{"compound": "rhombohedral Al₄C₃(0001)/tetragonal RbAgO(100) stack", "method": "r²SCAN+rVV10", "work of separation [J/m2]": 0.57, "shortest nearest-neighbour distance across the interface [Å]": 1.84, "interfacial dipole energy [eV]": 2.22}